With DFT (r2SCAN), we obtain for the (021) surface plane of MnIrSn (space group Cmcm) a surface energy of 1.3 J/m^2.

With BSE on r²SCAN, we obtain for Al5O6(NO2)(OH)2 (space group P-1) (element: N) a Bethe-Salpeter exciton binding energy Eb of the first N 1s absorption peak of 7.2 eV and a X-ray linear dichroism (XLD) at the nitrogen K edge of 22.02 Mb.

With r²SCAN, from the optical spectrum, we obtain for Sr2Te5Br2 (space group Cmcm) a free-carrier plasma frequency ωp of 6.34 eV.

Calculations on Ti2V5C4N3 (space group R-3m) (spin-orbit: if heavy) with DFT (r2SCAN) yield a r2SCAN square-wire resistivity ρ (w = 8 nm, T = 300 K, any SOC correction included) of 89.7 μΩ cm.

With DFT (r2SCAN), we obtain for the (100) surface plane of Lu2Y2C3 (space group I2_13) a surface energy of 1.6 J/m^2.

With DFT (r2SCAN), we obtain for BaAgSb (space group P6_3/mmc) a shear modulus G of 29 GPa and a Young's modulus (Y) of 70 GPa.

Calculations on MoGeAs (space group Cm) with DFT (r2SCAN) yield a shear modulus G of 103 GPa and a Young's modulus (Y) of 251 GPa.

Calculations on TaNbC2 (space group R-3m) with DFT (r2SCAN) yield a ρ_calc of 11.06 g/cm3, an energy above the convex hull of competing phases of 18 meV/atom, a cohesive energy of 8.07 eV atom⁻¹ and a DOS(EF) of 0.33 per eV per atom.

Calculations on AlSi2C4P (space group I-42m) with DD-r²SCANH yield a calculated bandgap energy of 2.6 eV.

With DFT (r2SCAN), we obtain for Cu2Ga3AsSe2S2 (space group I-4m2) a ρ_calc of 5.09 g/cm3, an energy above the convex hull of competing phases of 23 meV/atom and a cohesive energy of 3.60 eV atom⁻¹.

Calculations on BaHo2PtO5 (space group Pnma) with DFT (r2SCAN) (remark: 4f moments left out) yield a total magnetic moment per atom of 0.0 μ_B/atom.

Calculations on CaY2Cu15 (space group P6/mmm) with DFT (r2SCAN) yield a formation energy from the elements of -0.2 eV atom⁻¹.

With DFT (r2SCAN), we obtain for Mg6GeAsN2 (space group Fm-3m) a formation energy from the elements of -0.7 eV atom⁻¹.

With perturbation theory (r²SCAN), we obtain for La3Cu3Bi4 (space group I-43d) (temperature: 900, bands: hse06, carriers: holes, doping: 19) an ion-clamped dielectric constant passed to AMSET of 25.4.

With DFT (r2SCAN), we obtain for RbNbO3 (space group P4mm) (remark: without LO-TO splitting) a highest-frequency Γ mode without LO–TO splitting of 854 1/cm.

Calculations on the (101) surface plane of Sc3ZrN3 (space group Cm) with DFT (r2SCAN) yield a surface energy of 1.5 J/m^2.